First-principles data

| Crystal | Space group | Functional | Lowest optical phonon at the zone centre (negative if imaginary) [cm⁻¹] | Mean electronic relative permittivity | Long-wavelength refractive index (mean over directions) | Birefringence (extraordinary less ordinary index) |
|---|---|---|---|---|---|---|
| HfGeO4 | I-4m2 | LDA | 148.8 | 4.186 | 2.046 | 0.012 |